First-principles data

formula & symmetry & case & functional & result \\
\hline
Sr2Zn2In3Ga3 & C2 & - & r2SCAN & electronic DOS in a window of about ±0.4 eV centered on the Fermi energy 0.308 states/eV per atom; SrZnIn3–SrZnGa3 mixing energy (I4mm endmembers as reference) 28.53 meV/atom \\
wolframite-type MgWO4 & P2/c & Rh substituting for Mg, 1 in 4 & HSE06 & theoretical energy of the lowest unoccupied state relative to the highest occupied state 1.174 eV; total magnetic moment per cell 1 μ_B; largest on-site spin moment 0.693 μ_B \\